Computed values

Compound & Space group & System & Functional & Remark & Result \\
\hline
La₂CoGa₈ & #123 & - & DFT-LDA & doubtful: it includes the strain energy of another functional's geometry & ΔEf -0.47 eV per atom \\
HfCu₄Zn & #216 & - & HSE06 hybrid DFT & - & D(E) averaged from about 0.2 eV below to about 0.2 eV above EF 0.105 states/eV per atom \\
V₃WTi₂C₆ & #164 & constrained to the Ta₃WTi₂C₆ lattice & DFT (PBEsol) & - & D(E) averaged from about 0.4 eV below to about 0.4 eV above EF 0.511 states/eV per atom \\
PuOs₂Ge₂ & #139 & - & DFT-LDA & - & net magnetization 1.00 μB/atom \\
PtPdPb₄ & #123 & - & TM & doubtful: it includes the strain energy of another functional's geometry & ΔEf -0.10 eV per atom \\
Cd₃Mg₂Te₅ & #160 & biaxial ε∥ = +2.4%, (0001) plane & r2SCAN meta-GGA & - & conduction-band effective mass 0.13 mₑ \\
MgZr₃Ir₂NiIn₂ & #38 & - & DFT (PBEsol) & - & bulk elastic modulus 145 GPa \\
VMo₂O₈ & #12 & constrained to the TaMo₂O₈ lattice & r2SCAN meta-GGA & - & D(E) averaged from about 0.4 eV below to about 0.4 eV above EF 0.186 states/eV per atom; spin polarization near EF 97.63 %; largest on-site spin moment 0.911 μB \\